compound	functional	remark	result
one Ta adatom at the A step of Ir(111), the step with a square microfacet	transition-state theory on r2SCAN+rVV10	this method missed its lab check on barriers	per-path rate constant for adatom hopping on the terrace at 25 °C 480 s⁻¹; per-path rate constant for adatom hopping on the terrace at 100 °C 43000 s⁻¹; per-path rate constant for adatom hopping on the terrace at 250 °C 7.4e+06 s⁻¹; per-path rate constant for adatom hopping on the terrace at 400 °C 1.3e+08 s⁻¹
a single Bi adatom at an A step (with a square microfacet) of Ti(0001)	transition-state theory on RPBE with PBEsol's prefactor	the same calculation in r2SCAN+rVV10 missed its lab check on barriers; only a scale, as the barrier is under 3 kT	per-path rate constant for adatom hopping on the terrace at 25 °C 2.7e+11 s⁻¹; per-path rate constant for adatom hopping on the terrace at 100 °C 3.4e+11 s⁻¹; per-path rate constant for adatom hopping on the terrace at 250 °C 4.4e+11 s⁻¹; per-path rate constant for adatom hopping on the terrace at 400 °C 5.1e+11 s⁻¹
Mo/Pd(111) (single adatom, B step, triangular microfacet)	transition-state theory on r2SCAN+rVV10 with PBEsol's prefactor	this method missed its lab check on barriers; the adatom is metastable, as it's lower once it enters or rearranges the surface; functionals disagree on its spin; the slab's magnetism may be an artefact	per-path rate constant for adatom hopping on the terrace at 25 °C 1.3e+11 s⁻¹
Mo/Os(0001) (single adatom, B step, triangular microfacet)	transition-state theory on RPBE with r2SCAN+rVV10's prefactor	the same calculation in r2SCAN+rVV10 missed its lab check on barriers	per-path rate constant for adatom hopping on the terrace at 25 °C 55 s⁻¹; per-path rate constant for adatom hopping on the terrace at 100 °C 8100 s⁻¹; per-path rate constant for adatom hopping on the terrace at 250 °C 2.4e+06 s⁻¹; per-path rate constant for adatom hopping on the terrace at 400 °C 5.5e+07 s⁻¹
a single Ta adatom at a close-packed step of Nb(110)	transition-state theory on PBEsol	the same calculation in r2SCAN+rVV10 missed its lab check on barriers	per-path rate constant for adatom hopping on the terrace at 25 °C 1.5e+06 s⁻¹; per-path rate constant for adatom hopping on the terrace at 100 °C 2.4e+07 s⁻¹; per-path rate constant for adatom hopping on the terrace at 250 °C 5.2e+08 s⁻¹; per-path rate constant for adatom hopping on the terrace at 400 °C 2.9e+09 s⁻¹
one Pt adatom at the A step of Co(0001), the step with a square microfacet	transition-state theory on r2SCAN+rVV10 with RPBE's prefactor	this method missed its lab check on barriers	per-path rate constant for adatom hopping on the terrace at 25 °C 8.2e+09 s⁻¹; per-path rate constant for adatom hopping on the terrace at 100 °C 2.4e+10 s⁻¹; per-path rate constant for adatom hopping on the terrace at 250 °C 8e+10 s⁻¹
a single Mg adatom at a B step (with a triangular microfacet) of Pt(111)	transition-state theory on PBEsol	the same calculation in r2SCAN+rVV10 missed its lab check on barriers; only a scale, as the barrier is under 3 kT	per-path rate constant for adatom hopping on the terrace at 250 °C 1.8e+11 s⁻¹; per-path rate constant for adatom hopping on the terrace at 400 °C 3.4e+11 s⁻¹
Pt/Al(111) (single adatom, B step, triangular microfacet)	transition-state theory on PBEsol with r2SCAN+rVV10's prefactor	the same calculation in r2SCAN+rVV10 missed its lab check on barriers; the adatom is metastable, as it's lower once it enters or rearranges the surface; the prefactor is assumed, and may be tenfold off; only a scale, as the barrier is under 3 kT	per-path rate constant for adatom hopping on the terrace at 400 °C 2e+11 s⁻¹
one Mo adatom at the A step of Au(111), the step with a square microfacet	transition-state theory on PBEsol with r2SCAN+rVV10's prefactor	the same calculation in r2SCAN+rVV10 missed its lab check on barriers; the adatom is metastable, as it's lower once it enters or rearranges the surface	per-path rate constant for adatom hopping on the terrace at 25 °C 2.3e+10 s⁻¹; per-path rate constant for adatom hopping on the terrace at 100 °C 5.3e+10 s⁻¹
one Sb adatom at the A step of Ni(111), the step with a square microfacet	transition-state theory on r2SCAN+rVV10 with RPBE's prefactor	this method missed its lab check on barriers; only a scale, as the barrier is under 3 kT	per-path rate constant for adatom hopping on the terrace at 400 °C 1.4e+11 s⁻¹
Ta/Ru(0001) (single adatom, B step, triangular microfacet)	transition-state theory on r2SCAN+rVV10 with PBEsol's prefactor	this method missed its lab check on barriers; the program warned about an electronic state; the slab's magnetism may be an artefact	per-path rate constant for adatom hopping on the terrace at 25 °C 2400 s⁻¹; per-path rate constant for adatom hopping on the terrace at 100 °C 150000 s⁻¹; per-path rate constant for adatom hopping on the terrace at 250 °C 1.7e+07 s⁻¹; per-path rate constant for adatom hopping on the terrace at 400 °C 2.3e+08 s⁻¹